free-standing (011) slab of polar orthorhombic (Pca21) ZrO2 with 8 cation layers, substitutional N (positive side) and F (negative side) on O sites, 1 of each per 38 Å², polar c-axis | r2SCAN+rVV10 (remark: not checked against measurements) | mean bond distance from O to its 3 nearest-neighbor cations at the surface the polarization points toward: 2.16 Å | mean net Bader charge of O coordinated to 3 metal atoms at the positive polar face: -1.32 e
a free-standing (111) film of 5 cation layers cut from cubic P-43m HfO2, with 2 H2O taken up on each face per 44 Å² cell | r2SCAN+rVV10 (remark: not checked against measurements; the film left that phase as it relaxed, and what it became depends on the search; sensitive to the arrangement of H) | average bond length of 3-fold coordinated O at the surface with the higher vacuum level: 2.10 Å | average net Bader charge of O with 3 cation neighbors at the face with the higher E_vac: -1.31 e | average bond length of 4-fold coordinated O at the surface with the higher vacuum level: 2.18 Å | average net Bader charge of O with 4 cation neighbors at the face with the higher E_vac: -1.35 e | average bond length d of OH with 1 cation neighbor on the higher-vacuum-level side: 2.04 Å | ⟨q_Bader⟩ for OH coordinated by 1 cation on the higher-E_vac surface: -0.65 e